Crystal; Space group; System; Functional; Result
Ca2Pd2Cu; Immm; (100) surface, 8.5 Å film; rev-vdW-DF2; work function 3.4 eV
Pt3 W1(100); Pmmn, no. 59; 6.8 Å film; r²SCAN+SOC; density of states within about 0.2 eV of the Fermi level 0.708 states/eV per atom